DFT results

crystal & case & theory & C–C bond length at the defect [Å] \\
\hline
4H-SiC & Ti dopant on a Si site adjacent to the C self-interstitial, 4H structure, net charge 0, Cs-symmetric geometry & RPBE at r2SCAN's lattice & 1.353 \\